Calculated properties

compound; symmetry; case; functional; remark; result
α-cristobalite SiO₂(101) slab bearing 4.9 single silanols (≡Si-OH) per square nanometer of surface; -; "band of the skeletal bend at Hf bonded to three Cl and two O (mixed with the torsion of OH bonded to Si; Hf-O stretch of OH bonded to two Hf; one mode per cell) at the reacting site after the step Hf-O-H* + HfCl4 → Hf-O-HfCl3* + HCl (earlier: HfCl4 binds at O-H and loses Cl as HCl, then H2O replaces the grafted group's Cl with OH, releasing HCl (three times)), 1.6 nm² supercell"; r²SCAN+rVV10; "such values missed their lab check in r2SCAN+rVV10; the product may have lower forms"; wave number (harmonic) 526 cm^-1
AlN (wurtzite), Be content 12.5% and Ge content 12.5% of cation sites; -; zero stress, one Al₃₆Be₆Ge₆N₄₈ special quasirandom structure (SQS); r²SCAN+rVV10; not checked against measurements; "a-axis lattice constant 3.076 Å; unit-cell edge c 4.943 Å"
amorphous In-Ga-Zn oxide (In:Ga:Zn = 3:2:1); -; "O atom (bonded to 2 In and 1 Ga; 3.01 Å from the defect) at interstitial H (charge +1; as a hydroxyl; nearest metals Ga at 2.4 Å, Ga at 2.7 Å, In at 2.8 Å, Ga at 3.1 Å and Ga at 3.4 Å)"; DFT-r2SCAN; "not checked against measurements; a learned potential made the glass; without the cell's charged background, about 0.2 eV higher per unit of positive charge; with the core hole its sign may differ"; "initial-state contribution to the O 1s binding energy shift from the average over O atoms in the defect-free film 0.07 eV; O 1s binding energy shift without final-state effects, relative to the same atom in the absence of the defect 0.18 eV"
intermediate in the gas-phase exchange of ligands between Al(CH₃)₂Cl and AlI₃ to give Al(CH₃)ClI and Al(CH₃)I₂; -; singlet state, old and new bonds both present; PBE0-D3(BJ)//ωB97X-D3(BJ); not checked against measurements; enthalpy change from the free reactants at 298 K -96.0 kJ/mol
gas-phase abstraction Ru(C2H5)Cp(CO)2 + CH3 → Ru(CH3CH)Cp(CO)2 + CH4; -; -; PBE0-D3(BJ)//ωB97X-D3(BJ); the same calculation in ωB97M-V missed its lab check on transition metals' reaction enthalpies; H(products) − H(reactants) at 298 K -38.1 kJ/mol
hydroxylated monoclinic ZrO2(-111), with 4.5 bridging OH per nm²; -; "reaction [C4H9S]* + Ru(tmm)(CO)3 → [C4H9S]Ru(tmm)(CO)2* + CO (Ru(tmm)(CO)3 = tricarbonyl(trimethylenemethane)ruthenium) at a full inhibitor layer of butanethiol (bound by BuSH + OH* → C4H9S* + H2O; 3.0 per nm²), less one molecule per cell,, 1.33 nm² cell, gas at 10 Pa"; transition-state theory on ωB97M-V//r²SCAN+rVV10; "not checked against measurements; an unconfirmed saddle; with estimated vibrations"; "log10 of the net turnover frequency in s⁻¹ at 150 °C, neglecting competing reactions -8.4; log10 of the net turnover frequency in s⁻¹ at 250 °C, neglecting competing reactions -7.0; log10 of the net turnover frequency in s⁻¹ at 350 °C, neglecting competing reactions -6.0"
RuAl; Pm-3m; randomly placed S atoms on Al sites, 2.8 per 100 lattice sites, or 6% of the Al sites; r²SCAN on PBEsol geometries; -; "approximate percentage of the projected density of states at E_F on Ru atoms 100 %; approximate percentage of the projected density of states at E_F on Al atoms 0.0 %; approximate percentage of the projected density of states at E_F on S atoms 0.0 %"
gaseous HfH(iPr)3⁻; -; doublet, anion of: hydridotriisopropylhafnium; ωB97X-D3(BJ); the ion is at best metastable; "distance from central Hf to ligand H 1.963 Å; shortest centre–ligand Hf–C bond distance 2.283 Å; largest Hf–C separation between centre and ligand 2.313 Å; θ_min(C–Hf–C) 100 °; largest ∠C–Hf–C 127 °; smallest C–Hf–H bond angle 97 °"
non-crystalline InGaZnO₄ formed by cooling at 270 kelvin per picosecond; -; "O atom (bonded to 2 Ga and 2 Zn; 2.52 Å from the defect) at interstitial H (charge -1; as H on metal; nearest metals Ga at 1.7 Å, In at 2.3 Å, Ga at 2.5 Å, Ga at 2.6 Å and Zn at 3.1 Å)"; LAK on r²SCAN geometries; "such values missed their lab check; a learned potential made the glass; usually not the lowest form at this charge"; ¹⁷O quadrupolar coupling constant C_Q 3.56 MHz
Ni₂Si; Pnma; F substituting for Ni in an off-center position, 4c nickel site, first neighbor a silicon atom 2.32 Å away; DFT-PBEsol; not checked against measurements; "ΔE_f relative to the most stable F site (Ni-rich limit set by E_f = 0 for a native defect) 0.89 eV; ΔE_f relative to the most stable F site (Si-rich limit set by E_f = 0 for a native defect) 0.20 eV; formation energy relative to the most stable F site, at the midpoint of the chemical potential range 0.20 eV"
aqueous conversion of [Sn(C2H4O2)(OH)(H2O)2]⁺ (distorted seesaw, singlet, ligand bound by 1 carboxyl O, protonated at carboxyl O) to [Sn(C2H3O2)(H2O)3]⁺ (square pyramidal, singlet, ligand bound by 2 carboxyl O); -; "balanced by liquid water; ligand, in any protonation state: acetate"; r²SCAN-D4/SMD//B3LYP-D4 with no outer waters; not checked against measurements; change in standard Gibbs free energy at 25 °C -9.5 kJ/mol
amorphous HfO₂ with a surface F density of 6.7 nm⁻²; -; inhibitor layer of (dimethylamino)trimethylsilane (bound by SiMe3(NMe2) + F* → C2H6N* + SiC3H9F), surface cell area 1.19 nm², 0.8 molecules nm⁻²; r²SCAN+rVV10; "one patch of a glass that a learned potential made; the slab has a lower form; this layer may not form"; "fraction of surface area covered by the molecules' vdW spheres 0.18; diameter of the widest gap between adsorbed molecules 9.2 Å; mean h_top of the molecules, measured from the surface 1.4 Å"
Sn₇Ru₃; Im3̄m; structure optimized with r2SCAN; DFT-HSE06; -; "ballistic conductance per unit area across the (001) plane 0.291 ×10¹⁵ S/m²; ballistic conductance per unit area across the (110) plane 0.287 ×10¹⁵ S/m²; ballistic conductance per unit area across the (111) plane 0.291 ×10¹⁵ S/m²"
aqueous conversion of [AsO2(H3SiO4)(OH)]⁻ (tetrahedral, singlet, ligand bound by 1 O, protonated at O ×3) to [As(H3SiO4)(OH)5]⁻ (octahedral, singlet, ligand bound by 1 O, protonated at O ×3); -; "balanced by liquid water; ligand, in any protonation state: silicate"; LC-ωPBE-D3(BJ)/SMD//B3LYP-D4 with no outer waters; not checked against measurements; change in standard Gibbs free energy at 25 °C 42.3 kJ/mol
t-Hf₀.₅Zr₀.₅O₂:La (P42/nmc) with 6.25% La on the cation sublattice and 1.56% charge-compensating V_O on the O sublattice; -; polar-phase (001) in-plane lattice, ε_∥ = -3%, this phase in its lowest-energy epitaxial orientation, single quasirandom Hf₁₅Zr₁₅La₂O₆₃ supercell; r²SCAN+rVV10; the tetragonal cell is distorted, and is tetragonal only on average; "Bader charge of La (average) 2.14 e; Bader charge of Hf (average) 2.72 e; Bader charge of Zr (average) 2.68 e; Bader charge of O (average) -1.36 e"
gaseous N,N'-dimethyl-2,4-pentanediimine (enamine) (Hnacnac); -; "C atom (bonded to N and 2 C; C-N 1.34 Å, C-C 1.38 to 1.50 Å), one molecule in free space"; RPBE ΔSCF on r²SCAN+rVV10 geometries; -; "C 1s photoelectron peak position on a vacuum-referenced binding-energy scale calibrated with one experimental line 290.86 eV; C 1s binding energy shift relative to C bonded to 4 H in gas-phase CH₄ 0.02 eV"
cluster of 5 Bi atoms on the 2×1-reconstructed Si(100) surface with one H adsorbed on each dimer atom; -; lowest-energy non-flat-lying structure; r²SCAN+rVV10; -; "d_min(Bi-Bi) in the cluster 2.95 Å; closest contact with a surface H atom 2.88 Å; q_B(cluster) 0.15 e; net Hirshfeld spin moment of the cluster 0.8 Bohr magnetons; adhesion energy of the cluster to the support, without cluster relaxation energy (positive = attractive) 0.69 eV"
OH⁻ attack on a SiF₃-OSiH₃ cluster representing SiO₂ with Si–O bond rupture in aqueous medium; -; 3 extra explicit H2O, [etchant] = 1 M, associative pathway; r²SCAN-D4/SMD//B3LYP-D4; this method missed its lab check; "ΔG‡ at 25 °C (maximum rise in G from the reactants or any prior minimum) 54.9 kJ/mol; base-10 logarithm of the per-bond Eyring rate in s⁻¹ at 25 °C and an etchant concentration of 1 mol L⁻¹ 3.2"
NH₃ adsorbed on bare 4H-SiC(112̄0); -; molecular adsorption, coverage 0.93 nm⁻²; r²SCAN+rVV10; -; "net Bader charge of the adsorbate -0.05 e; change in vacuum level on adsorption -0.83 eV"
Ir(111), with a quarter layer of O in fcc hollows (2×2); -; "etch step *Ir + *OH + HBr(g) → *Ir-Br + H2O(g) (HBr turning OH into H2O; once the site has reacted with 1 HBr), 1.02 nm² cell"; rev-vdW-DF2//r²SCAN+rVV10; "not checked against measurements; no saddle was found; the barrier from the intact adsorbed state is unknown; the reference surface relaxed to a lower form"; overall barrier height with desorption, max(E_j − E_i) for state j after state i 0.51 eV
gas-phase dissociation AlMe2(OCH2CF3) → AlMe2 + OCH2CF3; -; -; ωB97M-V//ωB97X-D3(BJ); not checked against measurements; bond cleavage energy at 0 K 5.25 eV
aqueous complex formation ([Cu(H₂O)₆]^2+ + CH₃S^- = [Cu(CH₃S)(H₂O)₄]^+ + 2 H₂O); -; ligand, in any protonation state: methanethiolate; r²SCAN-D4/SMD//B3LYP-D4 with no outer waters; "the same calculation in ωB97M-V/SMD missed its lab check; the method's mean absolute error on like measurements is 8.8 log units"; decadic logarithm of the complexation constant at 25 °C 24.5
the reaction Mo(NH2)F2* → MoF2* + NH2* on Mo/N-terminated β-Mo2N(001); -; -; harmonic transition-state theory on optB88-vdW//rev-vdW-DF2; the same calculation in rev-vdW-DF2 missed its lab check on barriers; "log₁₀ of the forward rate constant k_f (s⁻¹) at 200 °C 5.2; log₁₀ of the forward rate constant k_f (s⁻¹) at 300 °C 6.6; log₁₀ of the forward rate constant k_f (s⁻¹) at 400 °C 7.5; log₁₀(k_−1/s⁻¹), reverse step, per site with θ = 1 for each reacting adsorbate, T = 300 °C 8.6"
AbA-BcB-CaC-AbA stacked 4-layer MoS₂; -; anion positions in capital letters, lowest atomic plane first; rev-vdW-DF2 with spin-orbit coupling; not checked against measurements; "wavefunction weight on layer 1 from the bottom at the conduction band edge E_c 34 %; wavefunction weight on layer 2 from the bottom at the conduction band edge E_c 41 %; wavefunction weight on layer 3 from the bottom at the conduction band edge E_c 20 %; wavefunction weight on layer 4 from the bottom at the conduction band edge E_c 4 %"
an adlayer of CO on Mo(321); -; 1.11 nm² cell; r²SCAN+rVV10//rev-vdW-DF2; -; average adsorption energy per adsorbate at a coverage of 16.2 nm⁻² (negative if bound) -1.69 eV
MoOCl₂–MoSi₂(110) adsorption system (tetragonal substrate, molybdenum/silicon surface termination); -; -; rev-vdW-DF2; -; "ΔE_ZPE,ads 0.05 eV; net Bader charge of the adsorbate -1.94 e; Δφ on adsorption at 1.25 nm² per adsorbate 0.41 eV; wavenumber of the stiffest harmonic adsorbate mode 518 cm^-1"
Sc:HfO₂ in the antipolar Pbca phase, 18.8 cation% Sc, with compensating V_O on 4.69% of O sites; -; zero stress, one Hf₂₆Sc₆O₆₁ special quasirandom structure (SQS); r²SCAN+rVV10; not checked against measurements; "smallest pseudocubic lattice constant 5.010 Å; intermediate axis length of the pseudocubic unit cell 5.062 Å; longest edge of the pseudocubic cell 5.171 Å"
H_i near the interface of Al₀.₂₅Ga₀.₇₅N grown pseudomorphically on GaN(0001); -; 0.1 Å into the Al0.25Ga0.75N from interface 2, the N face, (000-1), of GaN against Al0.25Ga0.75N, bonded to 1 Ga + 1 N at charge +1, bonded to 1 Al + 2 Ga at charge -1; DFT-HSE06; "one site in one model; a metastable level; this method missed its lab check"; "defect transition level above the valence band of GaN for charge 0 → -1, without lattice relaxation after the transition 3.04 eV; E_relax after vertical transition (0 → -1) 1.14 eV; defect transition level above the valence band of GaN for charge -1 → 0, without lattice relaxation after the transition 0.94 eV; E_relax after vertical transition (-1 → 0) 0.96 eV; ΔQ (0/-1) 2.0 amu^½ Å"
gas-phase dissociative electron attachment e⁻ + Si(SiMe3)Cl2 → Si(SiMe3)Cl⁻ + Cl; -; -; r²SCAN-D4//ωB97X-D3(BJ); not checked against measurements; thermochemical onset at 0 K 2.38 eV
RuCl₂(CO)₂(a) → RuCl₂(CO)(a) + CO(a) on nitrogen-precovered ruthenium (0001) at 5.9 N nm⁻²; -; 1.02 nm² surface supercell; RPBE//rev-vdW-DF2; "the layer rearranges into a higher form than its reference, and a lower one may exist; the barrier may be too high, as the path starts above the reactants' lowest state; the saddle has no imaginary mode on a rigid slab"; reverse activation barrier from the separately adsorbed products 1.36 eV
gas-phase ion-pair formation e⁻ + SiMe2(NMe2)2 → SiMe2(NMe2)⁺ + NMe2⁻ + e⁻; -; -; ωB97M-V//ωB97X-D3(BJ); not checked against measurements; thermochemical onset at 0 K 9.01 eV
Ta at the Σ11 [11̄0] symmetric tilt grain boundary with (113) boundary plane in fcc Cu; -; on Cu sites, solute coverage 1.18 atoms/nm²; r²SCAN + Landauer transport; "this method missed its lab check on pure metals' clean boundaries; may not be converged"; "change in specific resistance relative to the clean grain boundary 0.292 fΩ m²; resistance–area product (RA) 0.357 fΩ m²; average probability of electron reflection 28.8 %; Landauer G/A 0.8076 ×10¹⁵ S/m²"